crystal; space group; functional; magnetic moment per atom [μB/atom]
CsGeIBr₂; Amm2; r²SCAN+rVV10; 0.00
SnS₂; I4₁/amd; r²SCAN+rVV10; 0.00
stannite HgCu₂GeTe₄; -; r²SCAN+rVV10; 0.00
Cd₄MgCa; F4̄3m; r2SCAN; 0.00
LiYNiSn; F-43m; r²SCAN+rVV10; 0.00
VSiB; Cmcm; r2SCAN; 0.00
bcc Sb; -; r²SCAN+rVV10; 0.00
Sn₂AlCuP₄; I4̄2m; HSE06; 0.00